First-principles data

YAlO3 (R-3c), (11-20)-oriented surface, 7.9 Å film | DFT-PBEsol | electron affinity (EA) 2.51 eV
ordered Ge0.4Si0.6 (Cm) | DFT-PBEsol | enthalpy of formation 0.01 eV atom⁻¹
Ti3CN2 (Cmmm) | DFT-PBEsol | enthalpy of formation -1.64 eV atom⁻¹
SrCaIr3O8 (R3m) | DFT-PBEsol | V/N 13.4 Å3/atom
Sr2HfSiO6 (Fm-3m) | DFT-r2SCAN | enthalpy of formation -3.38 eV atom⁻¹
SnSi4C3Ge2 (Cm), As substituting for Ge (site 2 of 2), 1 in 6 | PET-OMat-S (machine-learned potential) | energy of substitution -0.17 eV
Li5Bi (R32), neutral vacancy on the Bi sublattice, 24-atom cell | PBE+D3(BJ) | electronic DOS in a window of about ±0.4 eV centered on the Fermi energy 0.409 states/eV per atom
SnSi2Ge3 (I-4m2), neutral antisite Sn on the Ge sublattice (next to 2 Si and 2 Sn), under +1% of biaxial strain in the (001) plane, 54-atom cell, from the pure elements | DFT-r2SCAN | ΔEf 0.38 eV
ordered BiSb3Se0.5S5.5 (Pm) | MACE-MPA-0 (machine-learned potential) (remark: doubtful: it includes the strain energy of another functional's geometry) | E_mix (ref. BiSb3Se6 and BiSb3S6, both Cm) -0.471 meV/atom
ordered GaSe0.5S0.5 (P3m1) | PBE+D3(BJ) | length of lattice vector a 3.694 Å | lattice parameter c 15.62 Å | calculated density 4.505 g cm⁻³ | average nearest-neighbour interatomic distance 2.418 Å | average spacing between neighboring layers 7.812 Å
alpha-Sn (Fd-3m), (111)-oriented surface, 15.1 Å film, hydrogen-capped | PBEsol+D3 (remark: doubtful) | work function Φ 4.36 eV
TiSiGe (F222), (110)-oriented surface, 8.4 Å film | DFT-PBE | work function Φ 4.00 eV
Ge2SeS (Pm) | rev-vdW-DF2 | G_VRH 25.65 GPa | Hill-averaged Young's modulus 63.71 GPa | E_mix (ref. GeS and GeSe, both R3m) 8.188 meV/atom | Poisson's ratio (Hill) 0.242 | polycrystalline longitudinal elastic wave velocity vl 4.010 km/s | polycrystalline shear wave velocity 2.339 km/s
rucklidgeite (PbBi2Te4), 2D slab, 2 layers | rVV10 | effective mass of electrons 0.09 m_e
Ba3NBi (Pm-3m) | DFT-PBEsol | theoretical electronic band gap 0.00 eV
Au2O3 (Fdd2), O-site N (2-fold site), 16.7% N | DFT (LDA) | total magnetization of the cell 1 Bohr magnetons | largest single-site spin moment (m_max) 0.325 Bohr magnetons
ordered NiGe0.5Si0.5 (P2_1/m), (010)-oriented surface, 6.9 Å film | SevenNet-0 (machine-learned potential) | surface energy per unit area 1.29 J/m^2
BeZnO2 (P3m1), (11-20)-oriented surface, 8.9 Å film | rSCAN | theoretical electronic band gap 2.87 eV
TaWMo4P6 (Pmm2), neutral H interstitial, 24-atom cell, from the pure elements | SevenNet-0 (machine-learned potential) | ΔEf 0.98 eV
CoPdSi2 (P2_1), (100)-oriented surface, 4.6 Å film | DFT-r2SCAN (remark: doubtful: it includes the strain energy of another functional's geometry) | surface energy per unit area 1.00 J/m^2
SnBi (I-4m2), (100)-oriented surface, 12.4 Å film | PET-OMAD-S (machine-learned potential) | surface energy per unit area 0.28 J/m^2
Al4C3 (C2/m), neutral vacancy on the C sublattice (6-fold site), under +1.2% of biaxial strain in the (11-20) plane, 28-atom cell | DFT-PBE | largest single-site spin moment (m_max) 0.000 Bohr magnetons
ordered Mg0.75Cd0.25F2 (Pm-3m) | CHGNet 0.3.0 (machine-learned potential) (remark: doubtful: the cell and its end members may not have kept one structure) | E_mix (ref. CdF2 and MgF2, both Fm-3m) 35.54 meV/atom
AlBN2 (P3m1), Sc substituting for Al (site 1 of 2), under -2% of biaxial strain in the (0001) plane (on the ordered crystal's own axes), 1 in 8 | DFT (LDA) (remark: doubtful: it includes the strain energy of another functional's geometry) | energy of substitution 1.44 eV
ordered Ga0.5In0.5As0.5Sb0.5 (P3m1), (11-20)-oriented surface, 4.4 Å film | DFT-PBEsol | IP 5.14 eV
IrSbS (Pmn2_1) | DFT (LDA) (remark: without LO-TO splitting) | highest phonon wavenumber at q = 0 (without LO–TO splitting) 367 cm^-1
NaOH, sheet | DFT-r2SCAN | IP 5.33 eV
In3GaAs2Sb2 (Pm) | optB88-vdW (remark: doubtful: it includes the strain energy of another functional's geometry) | enthalpy of formation 0.03 eV atom⁻¹
GeSb2Se2Te2 (R3m), sheet, 1 layer | DFT-HSE06 | theoretical electronic band gap 0.78 eV
SrAuSi3 (I4mm), (100)-oriented surface, 8.8 Å film | DFT-PBEsol (remark: doubtful) | electronic DOS in a window of about ±0.2 eV centered on the Fermi energy 0.286 states/eV per atom
K4ZnP2 (R-3m), (11-20)-oriented surface, 5.7 Å film | HSE06@PBE | theoretical electronic band gap 1.12 eV
Mg3Cd3S3Te2Se (P31m), neutral antisite Se on the Te sublattice, 36-atom cell, from the pure elements | DFT-r2SCAN (remark: doubtful: it includes the strain energy of another functional's geometry) | ΔEf -0.71 eV